First-principles data

Germanium replacing lanthanum next to germanium replacing lanthanum (GeLa–GeLa) in A-type La<sub>2</sub>O<sub>3</sub> (charge +1, spin 1/2, about C1 symmetry, nucleus: La with 7 O at 2.31 to 3.03 Å, 4.89 Å from the atom with the most spin) was studied in DD-PBE0 on HSE06 geometries (remark: this charge is never the stable one; the isotropic part lacks core polarization), where its isotropic hyperfine constant a<sub>iso</sub> of ¹³⁹La equals 13.4 MHz and its anisotropic ¹³⁹La hyperfine coupling constant b (A∥ = a + 2b) equals 2.43 MHz.
Within optB86b-vdW, a single ZrS<sub>2</sub> sheet on a polar monolayer Ga<sub>2</sub>Se<sub>3</sub> substrate of the α-In<sub>2</sub>Se<sub>3</sub> structure type (1×1/1×1 stack, matching strain applied to the polar layer, its polarization P switched away → toward ZrS<sub>2</sub>) (remark: not checked against measurements; rough, as the gap is nearly or fully closed) is found to have a variation of the out-of-plane electrostatic potential step Δφ (upper vacuum minus lower vacuum) of 1.598 V.
Within r²SCAN, an O atom (bonded to 4 Zn; to 3 Zn without the defect; 2.83 Å from the defect) at two interstitial H from a split H2 (charge 0; as one H on metal and a hydroxyl; the metals nearest to either H are Zn at 1.6 Å, Zn at 2.3 Å, Zn at 2.4 Å, Zn at 2.4 Å and Zn at 2.6 Å) in amorphous InZnO_x (In/Zn = 1/3) (remark: such values missed their lab check; a learned potential made the glass) is found to have a C_Q(¹⁷O) of 2.97 MHz and a quadrupole asymmetry parameter η of 0.79.
An In atom (bonded to 4 O; to 5 O without the defect; 2.30 Å from the defect) at an O vacancy (charge +2; the missing O was bonded to 2 In, 1 Ga and 1 Zn; nearest metals Zn at 2.2 Å, In at 2.3 Å, In at 2.3 Å, Ga at 2.9 Å and Ga at 3.2 Å) in amorphous multicomponent oxide with In, Ga and Zn cations in a mole ratio of 1:3:2 was studied in r²SCAN (remark: such values missed their lab check, which had only other elements; a learned potential made the glass; the sign means little, as η is near 1), where its ¹¹⁵In quadrupolar coupling constant C_Q equals 262 MHz and its quadrupole asymmetry parameter η equals 0.95.
Within rev-vdW-DF2, SiH<sub>2</sub>Cl adsorbed on the Si-terminated Mo<sub>3</sub>Si(110) surface pre-covered by 14.8 F nm⁻² (supercell area of 1.35 nm²) (remark: the surface itself rearranges; the layer rearranges into a lower form than its reference; the layer has a lower arrangement that the search missed; may include a further rebuilding of the surface) is found to have a total net Bader charge summed over the adsorbate atoms of -0.05 e, an adsorbate-induced work function change of -0.19 eV and a maximum harmonic vibrational wavenumber of the adsorbate of 2222 cm^-1.
the aqueous conversion of [Ba(C3H2O4)(OH)(H2O)5]⁻ (distorted capped trigonal prismatic, singlet, ligand bound by 1 carboxyl O) to [Ba(C3H2O4)(OH)(H2O)4]⁻ (capped octahedral, singlet, ligand bound by 2 carboxyl O) (balanced by liquid water; ligand, in any protonation state: malonate) was studied in PBE0-D3(BJ)/SMD//B3LYP-D4 with no outer waters (remark: not checked against measurements), where its standard ΔG at 25 °C equals -7.7 kJ mol⁻¹.
Within harmonic transition-state theory on rev-vdW-DF2, the reaction Hf(cyclo[CCHCHCHCH])(NH)Cl* → Hf(cyclo[CCHCHCHCH])Cl* + NH* on Hf/N-terminated HfN(100) (remark: this method missed its lab check on barriers) is found to have a log10 k<sub>fwd</sub> (s⁻¹) at 200 °C of -9.8, a log10 k<sub>fwd</sub> (s⁻¹) at 300 °C of -5.8, a log10 k<sub>fwd</sub> (s⁻¹) at 400 °C of -3.0 and a log10 of the reverse rate constant in s⁻¹ at 300 °C, per site at unit coverages of 8.6.
An In atom (bonded to 6 O; 3.81 Å from the defect) at interstitial H (charge -1; as H on metal; nearest metals Zn at 1.7 Å, In at 1.9 Å, Zn at 2.8 Å, Zn at 3.0 Å and Zn at 3.4 Å) in amorphous InZnO_x (In/Zn = 2/1) was studied in r²SCAN (remark: such values missed their lab check, which had only other elements; a learned potential made the glass; usually not the lowest form at this charge; includes a lasting rearrangement of the glass), where its ¹¹⁵In quadrupolar coupling constant C_Q equals -171 MHz and its quadrupole asymmetry parameter η equals 0.64.
cyclo[C(CC)CCCHCH] adsorbed on Al/Ru-terminated RuAl(110) was studied in RPBE//rev-vdW-DF2 (remark: the same calculation in rev-vdW-DF2 missed its lab check), where its E<sub>f</sub> (vs. CH<sub>4</sub>(g), H<sub>2</sub>(g)) equals 10.98 eV.
Within HSE06 at r²SCAN's lattice, phosphorus replacing silicon next to lanthanum replacing hafnium (PSi–LaHf) in HfSiO<sub>4</sub> [I4<sub>1</sub>/amd] (q = -2, point group C1) is found to have an average distance between the defect P atom and 3 neighboring O atoms of 1.563 Å.
An O atom (bonded to 3 In; 2.65 Å from the defect) at an O vacancy with one H 2.7 Å away (charge -1; as H on metal; the missing O was bonded to 4 In; the metals nearest to the vacant site are In at 1.9 Å, In at 2.3 Å, In at 2.6 Å, In at 2.7 Å and In at 2.8 Å) in amorphous multicomponent oxide with In, Ga and Zn cations in a mole ratio of 3:1:1 was studied in r²SCAN (remark: such values missed their lab check; a learned potential made the glass; it may ionize in a larger cell; metals trap two of the electrons, and in HSE06 such forms are almost never as stable as charge +1), where its C_Q(¹⁷O) equals -5.66 MHz and its quadrupole asymmetry parameter η equals 0.76.
A neutral B atom on In's site in InN(10-10) clean surface (1.61 nm² supercell) was studied in RPBE//r²SCAN+rVV10 (remark: r2SCAN+rVV10 missed its lab check), where its E<sub>seg</sub> (layer 6 → top layer), negative if favorable equals -2.52 eV, its segregation energy, 6th atomic layer → 2nd atomic layer (negative = favourable) equals -1.01 eV, its segregation energy from the sixth atomic layer to the third atomic layer, negative if favourable equals -0.25 eV and its segregation energy from the sixth to the fourth atomic layer, negative if favourable equals -0.13 eV.
the second transition state in the aqueous cleavage of the Si-O bond of Si(OH)3-OSn(OH)3 (a cluster model of a silicate of Sn) by HF (3 further explicit waters, etchant at 1 mol/L, associative path; at this point: 2 H transfers) was studied in B3LYP-D4/C-PCM, where its internuclear distance of the scissile Si–O bond to the leaving group equals 1.731 Å and its imaginary frequency magnitude equals 478 cm^-1.
Within ωB97M-V//r²SCAN+rVV10, the reaction Ti(OiPr)4 → Ti(OiPr)3* + OiPr* (dissociative adsorption) on bare anatase TiO2(101) (1.16 nm² cell) (remark: not checked against measurements) is found to have a precursor-state adsorption energy before reaction (negative = bound) of -2.72 eV, an overall reaction energy, from the separated reactants to the product of -2.88 eV and a reaction energy relative to the separated reactants, product at the best site found of -3.22 eV.
Chromium replacing aluminum (CrAl) in wurtzite AlN (q = -1, spin state 2S = 4) was studied in HSE06, where its minimum principal value of the onsite force-constant tensor Φ<sub>ii</sub> of the chromium atom equals 8.4 eV/Å², its Cr self-force constant in the principal direction of intermediate stiffness equals 8.4 eV/Å² and its on-site force constant of Cr along the stiffest direction equals 16.8 eV/Å².
The nitrogen interstitial (N<sub>i</sub>) in paraguanajuatite (Bi<sub>2</sub>Se<sub>3</sub>) was studied in HSE06 (remark: a lower state may be missing; a further charge may be stable; this method missed its lab check), where its lowest stable charge state equals -1 e.
Within HISS, the Ga_Si substitutional defect near the Si<sub>3</sub>N<sub>4</sub>/GaN interface, polar-face model (5.6 Å inside the a-Si<sub>3</sub>N<sub>4</sub> layer, measured from interface 1 with the Ga-face (0001) of GaN, site bonded to 4 N atoms) (remark: one site in one model; includes a wider rearrangement of the stack; involves a charge at which the stack's own anions bond to each other; its depth differs with its charge; the same calculation in HSE06 missed its lab check) is found to have a (+1/-1) charge transition level above the VBM of GaN of 1.98 eV.
Within ωB97M-V/C-PCM//B3LYP-D4 with no outer waters and a literature proton hydration energy, the ionization of [Mg(C<sub>3</sub>H<sub>2</sub>O<sub>4</sub>)(H<sub>2</sub>O)<sub>4</sub>] in water to its conjugate base [Mg(C<sub>3</sub>H<sub>2</sub>O<sub>4</sub>)(OH)(H<sub>2</sub>O)<sub>3</sub>]⁻ and H⁺ (ligand, in any protonation state: malonate) (remark: the same calculation in ωB97M-V/SMD missed its lab check) is found to have an acid dissociation exponent at 25 °C of 14.3.
Within ωB97M-V//r²SCAN+rVV10, the etch step (*O)3Si(OH) + HF(g) + NH3(g) → (*O)3SiF + H2O(g) + NH3(g) (HF replacing OH, with NH3 as the proton's relay) on amorphous SiO2 with 4.1 OH per nm² (at a site where one Si atom starts bonded to O at 1.59, O at 1.61, O at 1.64, O at 1.65 Å, 1.45 nm² cell) (remark: not checked against measurements; a proton is already shared or passed in the adsorbed state; one patch of a glass that a learned potential made; one site of one small amorphous model; the surface is metastable, as it has a lower form) is found to have a total binding energy of the two co-adsorbed molecules before reaction (negative if bound) of -1.61 eV.
The band of the C-C stretch of CH bonded to two C and Rh (mixed with the bend of CH bonded to two C and Rh; the higher in wavenumber of 2 such; 2 modes per cell) at the reacting site before the step C5H5* + H* → CpH (earlier: CpH dissociates at a bond to H) on bare Rh(111) (1.0 nm² cell) was studied in r²SCAN+rVV10, where its mean internuclear distance r of the bonds taking part in the stretch equals 1.458 Å, its axial component of the bond's Cartesian interatomic force constant equals 22.9 eV/Å² and its relative weight of the specified vibration in the band equals 58 %.
Within dielectric-dependent range-separated hybrid r²SCAN, a vacancy of Pt beside an adatom of H in free-standing monolayer 1T-PtSe2 (remark: depends on the cell's size; an unsure charge correction; such values missed their lab check) is found to have a (+2/+1) level relative to the valence band maximum of -0.12 eV, a (+2/+1) level's depth below the conduction band minimum of 2.59 eV and an ε(+2/+1) − E<sub>vac</sub> of -6.56 eV.
Within RPBE ΔSCF on r²SCAN+rVV10 geometries, a surface Co atom (bonded to 9 Co, and to C of the adsorbate; level with the adsorbate-free surface's top heavy atom; one of 2 alike) beside intact adsorbed C2H4 on bare Co(0001) slab (surface coverage 1.19 nm⁻²) (remark: about the mean of a spin-split line) is found to have a Co 2p3/2 CLS relative to the substrate component of -0.14 eV.
Within r²SCAN-D4/SMD//B3LYP-D4, the Ge–O bond-breaking reaction Ge(OH)<sub>3</sub>-OSiH<sub>3</sub> + F⁻ in water (SiGe oxide cluster model) (1 explicit waters beyond the reactants, c(etchant) = 1 mol/L, associative) (remark: this method missed its lab check; the change with temperature is unreliable; with so few waters the barrier may be far off) is found to have a log10 of the per-bond transition state theory rate in s⁻¹ at 80 °C in 1 M etchant of 4.8.
Within transition-state theory on HSE06-D3(BJ)//r²SCAN+rVV10, the reaction AlMe3 → AlMe2* + Me* (dissociative adsorption) on unpassivated GaAs(110) surface (1.35 nm² supercell) (remark: r2SCAN+rVV10 missed its lab check on barriers) is found to have a log10 of the rate constant in s⁻¹ from the adsorbed state at 100 °C of 9.4, a log10 of the rate constant in s⁻¹ from the adsorbed state at 200 °C of 10.1, a log10 of the rate constant in s⁻¹ from the adsorbed state at 300 °C of 10.6 and a log10 of the rate constant in s⁻¹ from the adsorbed state at 400 °C of 10.9.
the reaction Ru(CH2CHCHCH2)(PhEt)* → Ru(CH2CHCHCH2)* + PhEt* on Ru(10-15) precovered with 5.9 CO per nm² (1.69 nm² cell, PhEt: ethylbenzene) was studied in r²SCAN+rVV10//rev-vdW-DF2 (remark: the same calculation in rev-vdW-DF2 missed its lab check on clean surfaces' barriers; an adsorbed state may be short-lived; the saddle is mainly another motion than the bond's breaking; the top lies below the separated reactants or products), where its activation energy (E<sub>a</sub>) relative to the adsorbed reactant state equals -0.02 eV.
Within r²SCAN+rVV10, the reaction Zr(NMe2)* + F* + HNMe2(g) → Zr(NMe2)2* + HF(g) at a top Zr atom (originally bonded to 6 F) on ZrF<sub>4</sub>(-111) in the β phase (1.80 nm² supercell) (remark: not checked against measurements; a state may be metastable) is found to have a ΔE<sub>uptake</sub> of the ligand of 1.28 eV.
Within harmonic transition-state theory on r²SCAN+rVV10//rev-vdW-DF2, the formation of SiHCl<sub>2</sub>* and Cl* from SiHCl<sub>3</sub>* on the Ni/Si-terminated NiSi(111) slab with CO preadsorbed at a surface density of 8.6 nm⁻² (supercell area of 1.16 nm²) (remark: the same calculation in rev-vdW-DF2 missed its lab check on clean surfaces' barriers; the surface itself rearranges; the layer rearranges into a higher form than its reference, and a lower one may exist; the barrier may be too high, as the path starts above the reactants' lowest state; further bonds break past the saddle) is found to have a log10 of the reverse rate constant in s⁻¹ at 300 °C, per site at unit coverages of -9.1.
the reaction CHCNH* → CCNH* + H* on Pt(111) was studied in rev-vdW-DF2 (remark: not checked against measurements), where its reaction energy for separately adsorbed reactants and products equals 0.13 eV.
Within r²SCAN+rVV10, an unsupported 8-cation-layer Hf<sub>0.5</sub>Zr<sub>0.5</sub>O<sub>2</sub> (100) slab cleaved from the tetragonal P42/nmc phase (clean (1×2) surface unit cell, Hf planes alternating with Zr planes, indexed to a 3.6 × 3.6 × 5.2 Å bulk cell) (remark: not checked against measurements; it may have no barrier to the lower form; only metastable) is found to have a mean bond length in cation plane 1 from the higher-E<sub>vac</sub> surface of 2.121 Å, a mean bond length in cation plane 2 from the higher-E<sub>vac</sub> surface of 2.136 Å, a mean bond length in cation plane 3 from the higher-E<sub>vac</sub> surface of 2.168 Å, a mean bond length in cation plane 4 from the higher-E<sub>vac</sub> surface of 2.147 Å, a mean bond length in cation plane 5 from the higher-E<sub>vac</sub> surface of 2.154 Å and a mean bond length in cation plane 6 from the higher-E<sub>vac</sub> surface of 2.141 Å.
Within r²SCAN, an O atom (bonded to 2 Ga and 1 Zn; 4.00 Å from the defect) at interstitial H (charge +1; as a hydroxyl; nearest metals Ga at 2.4 Å, Zn at 2.7 Å, Ga at 2.8 Å, Zn at 2.8 Å and Ga at 3.4 Å) in amorphous GaZnO_x (Ga/Zn = 1/1) (remark: such values missed their lab check; a learned potential made the glass) is found to have a C_Q(¹⁷O) of 5.53 MHz and a quadrupole asymmetry parameter η of 0.37.
outward diffusion of H at the Al-terminated γ-TiAl(110) surface (indices of the four-atom cell, 1.5 H atoms/nm², from its most stable site 2.15 to 5 Å deep to that up to 2.15 Å deep) was studied in r²SCAN+rVV10 on rescaled rev-vdW-DF2 geometries (remark: not checked against measurements; the slab may have a lower magnetic state), where its overall activation barrier E<sub>a</sub> (not ZPE-corrected) equals 0.61 eV.
substitutional N on an O site with added H near the amorphous SiO<sub>2</sub>/amorphous InGaZnO<sub>4</sub> interface (1.3 Å from interface 1 on the amorphous SiO<sub>2</sub> side) was studied in HSE06 (remark: one site in one model; the passivant doesn't stay bonded at the defect; not checked against measurements), where its H binding energy at fixed charge state q = +1 (free-atom reference, positive = bound) equals 4.52 eV and its energy gain on capture of a free H atom (positive if bound), Fermi level at the a-InGaZnO<sub>4</sub> valence band maximum equals 4.52 eV.